Calculations on AlNbO4 (I41md) with PET-MAD-S 1.6 (machine-learned potential) (remark: without LO-TO splitting) yield an ω_max(Γ) of 853 cm⁻¹.
With r2SCAN, we obtain for La2YScO6 (P-6m2) (remark: without LO-TO splitting) an ω_max(Γ) of 647 cm⁻¹.